Computed values

When Zn_Ti⁰ in Nb1 Ti2 Zn1 (P4/mmm, no. 123) (32-atom supercell) is calculated with r2SCAN, the density of states N(E) averaged over approximately E_F ± 0.4 eV is 0.964 states/eV per atom. When Va_P⁰ in P1 V3 (Pm-3n, no. 223) (32-atom supercell) is calculated with LDA (remark: doubtful: the average over energy may be far from the value at the Fermi level itself, and can even change the other way), the density of states N(E) averaged over approximately E_F ± 0.4 eV is 1.022 states/eV per atom. We ran r2SCAN on SrMgPd2Ga (I-4m2) and found that its lattice constant a is 4.258 angstrom and its c lattice constant is 11.51 angstrom. We ran PBEsol on Cu1 In4 Mn3 (I4/mmm, no. 139) (remark: not the ground state; doubtful) and found that its mixing energy relative to MnIn and CuIn in the P4/mmm structure is -7.580 meV per atom. We ran HSE06 on Y substituting for La in La2Cu3Ga4Al (P-4m2) (1 in 8) and found that its density of states N(E) averaged over approximately E_F ± 0.4 eV is 0.365 states/eV per atom. When Hf substituting for Sc (site 1 of 2) in Sc8CuC4 (P-1) (1 in 16) is calculated with r2SCAN, the lattice constant a is 3.376 angstrom, the lattice parameter b is 8.219 angstrom, the c lattice constant is 8.255 angstrom, the ⟨d_NN⟩ (dopant site, 3-fold coordination) is 2.217 angstrom and the change in cell volume per atom is -0.299 %. When a (010)-oriented Al3 Au2 Hf2 Rh1 Zr1 surface (Amm2, no. 38) (t_film = 5.8 Å) is calculated with HSE06 (remark: doubtful: it includes the strain energy of another functional's geometry), the surface energy γ is 2.11 J/m^2. We ran MACE-MPA-0 (machine-learned potential) on Mo2 Ni3 Pt6 W1 (Cmmm, no. 65) and found that its elastic-constant Debye temperature T_D is 329.7 K. We ran HSE06 on Ta_Ti⁰ in C3 Ta2 Ti1 (P-3m1, no. 164) (48-atom supercell, elemental reference states) (remark: doubtful: it includes the strain energy of another functional's geometry) and found that its ΔE_f is 0.33 eV. When the (111) surface of Cs2BiF6 (Fm-3m) (16.1 Å film) is calculated with PBEsol, the calculated VBM–CBM gap is 0.00 eV. We ran sX-LDA on a (100)-oriented Be1 Br4 Cu2 surface (I-42m, no. 121) (t_film = 11.2 Å) and found that its calculated minimum direct band gap is 4.308 eV. When Cs2 F6 K1 Mo1 (Fm-3m, no. 225) is calculated with r²SCAN+rVV10, the maximum spin magnetic moment on a single atom is 1.970 μ_B. When Ca substituting for Ba in BaLaZn4 (P6/mmm) (25% Ca) is calculated with HSE06, the density of states N(E) averaged over approximately E_F ± 0.4 eV is 0.590 states/eV per atom. When Pd substituting for Cu in Pt5Cu2Ga (Pbam) (1 in 8) is calculated with SOGGA, the density of states N(E) averaged over approximately E_F ± 0.4 eV is 0.697 states/eV per atom. When Re_Ge in Ag2 Ge1 S3 (Cm, no. 8) (1 out of 6) is calculated with r2SCAN, the total spin magnetic moment of the cell is 1 μ_B and the maximum spin magnetic moment on a single atom is 0.503 μ_B. We ran r2SCAN on As_Al⁰ in Al1 As1 Ga1 P1 (P3m1, no. 156) (36-atom supercell, elemental reference states) and found that its ΔE_f is 2.88 eV. When Co3 Ga4 Mn1 (P4/mmm, no. 123) is calculated with PBEsol, the lattice constant a is 2.788 angstrom, the c lattice constant is 12.12 angstrom, the calculated density is 9.001 g cm⁻³, the average nearest-neighbor distance is 2.470 angstrom and the separation of the closest pair of atoms is 2.448 angstrom. When Co5 Ga6 (C2/m, no. 12) is calculated with r2SCAN, the density of states N(E) averaged over approximately E_F ± 0.4 eV is 0.464 states/eV per atom. We ran HISS+SOC on a (110)-oriented F3 In1 Li1 surface (P-1, no. 2) (t_film = 8.8 Å) (remark: doubtful: it includes the strain energy of another functional's geometry) and found that its surface energy γ is 1.05 J/m^2. When a freestanding sheet of Hf2 Se6 Sn1 is calculated with r²SCAN+rVV10, the CBM depth below vacuum is 5.65 eV. When Co5 Fe2 Ge1 (Pbam, no. 55) is calculated with HISS, the density of states N(E) averaged over approximately E_F ± 0.4 eV is 0.196 states/eV per atom, the spin polarization ratio near the Fermi energy is -10.27 % and the maximum spin magnetic moment on a single atom is 3.320 μ_B. When Ca3 Mg1 N6 Nb2 (P1, no. 1) is calculated with SevenNet-0 (machine-learned potential), the polycrystalline shear wave velocity is 3.211 km s⁻¹ and the elastic-constant Debye temperature T_D is 435.5 K. We ran PBEsol on F substituting for O (next to 1 Ti) in Ba3ZrTi2O9 (Amm2) (1 in 18) (remark: doubtful) and found that its total spin magnetic moment of the cell is 0.305 μ_B and its maximum spin magnetic moment on a single atom is 0.102 μ_B. We ran HSE06 on Cᵢ⁰ in Al1 Ca1 Pt2 Si1 (P4/nmm, no. 129) (30-atom supercell) and found that its density of states N(E) averaged over approximately E_F ± 0.4 eV is 0.317 states/eV per atom. We ran HSE06 on In_Si (site 1 of 3) in C8 Si7 Sn1 (Fmm2, no. 42) (1 out of 14) and found that its calculated E_gap (HOMO-LUMO) is 0.000 eV. We ran B1WC on Cu substituting for Zn (site 3 of 3) in Zn3Mo2O9 (P21/m) (1 in 6) and found that its calculated E_gap (HOMO-LUMO) is 2.834 eV, its total spin magnetic moment of the cell is 1 μ_B and its maximum spin magnetic moment on a single atom is 0.715 μ_B. We ran PET-MAD-S 1.6 (machine-learned potential) on Mg3 Sn1 Zn2 (P4/mmm, no. 123) and found that its minimum optical phonon frequency ω_min at the Γ point (imaginary modes negative) is 42.72 cm^-1. We ran PBEsol on C1 Cr2 Mo2 N3 (P3m1, no. 156) and found that its density of states N(E) averaged over approximately E_F ± 0.4 eV is 0.473 states/eV per atom. When Ba1 O7 Si2 Zn2 (Cmcm, no. 63) is calculated with BLYP, the calculated largest eigenvalue gap in the neighborhood of the Fermi level is 3.574 eV and the calculated E_gap (HOMO-LUMO) is 3.574 eV. When a (101) slab of Ca1 Cu4 Zn4 (≈11-Å-thick layer with the outermost Cu substituted by Mn, indices in the ordered crystal's lattice basis) is calculated with PBEsol, the calculated VBM–CBM gap is 0.00 eV. When Ag4 Bi1 Sb1 (F-43m, no. 216) is calculated with r²SCAN+SOC, the density of states N(E) averaged over approximately E_F ± 0.4 eV is 0.378 states/eV per atom. When a (100)-oriented Hf1 Mg1 Pt2 Sr1 surface (I-4m2, no. 119) (t_film = 6.5 Å) is calculated with PBEsol, the work function φ is 3.53 eV.